crystal & system & theory & remark & isotropic ⁶⁷Zn hyperfine coupling [MHz] & principal ⁶⁷Zn hyperfine value (smallest in size) [MHz] & principal ⁶⁷Zn hyperfine value (middle in size) [MHz] & principal ⁶⁷Zn hyperfine value (largest in size) [MHz] \\
\hline
a-InGaZnO₄ obtained at a quenching rate of 3 K ps⁻¹ & Zn atom (neighbours O at 1.92, 1.99, 1.99 and 2.11 Å; H at 1.88 Å; nearest metal Zn at 2.78 Å; 1.88 Å from the defect) at interstitial H (charge 0; as H on metal; nearest metals Zn at 1.8 Å, Zn at 1.9 Å, In at 2.5 Å, Ga at 2.8 Å and Zn at 3.4 Å) & r2SCAN & a learned potential made the glass; the structure isn't a minimum in HSE06; the isotropic part lacks core polarization; this form is never the stable one in HSE06 & -39.5 & -27.8 & -39.3 & -51.4 \\